Simulation summary

Formula, Case, Method, Remark, ¹¹⁵In NQCC (C_Q) [MHz]
amorphous InGaZnO4 of low density (5.53 g/cm³), "In atom (bonded to 6 O; 3.18 Å from the defect) at interstitial H (charge -1; as H on metal; nearest metals Zn at 1.6 Å, Zn at 1.7 Å, In at 3.2 Å, In at 3.4 Å and Zn at 3.4 Å)", HSE06 on r²SCAN geometries, "such values missed their lab check, which had only other elements; a learned potential made the glass; usually not the lowest form at this charge", 282